GLLB-SC predicts that CaAgRhH6 (F-43m, cubic) (uniaxial strain ε = -1.5% along [001]) has a computed smallest direct gap of 4.996 eV.
rVV10 gives TiZrPtSe6 (P312, trigonal) a computed smallest direct gap of 0.567 eV.
HSE gives SnZn3Se2Te2 (R3m, rhombohedral) a computed smallest direct gap of 1.112 eV.
HSE gives SrB2SiO6 (R-3, rhombohedral) a computed smallest direct gap of 7.747 eV.
HSE12s predicts that AlNbO4 (I41md) has a computed smallest direct gap of 4.057 eV, an orientationally averaged effective hole mass (harmonic average) of 1.615 m₀, a shear modulus (VRH average) of 130.0 GPa, an isotropic Young's modulus in the Voigt–Reuss–Hill (VRH) scheme of 331.1 GPa, a C11 of 471.5 GPa and a C12 of 48.17 GPa.
revPBE0 gives MgScIrGe (F-43m, cubic) a computed smallest direct gap of 1.906 eV.
GGA-PBEsol predicts that Sr6ZrSe8 (Fm-3m, cubic) has a computed smallest direct gap of 1.805 eV.
HSE gives Cd3SnSeTe3 (R3m, rhombohedral) (using the Cd3ZnSeTe3 cell parameters) a computed smallest direct gap of 1.404 eV.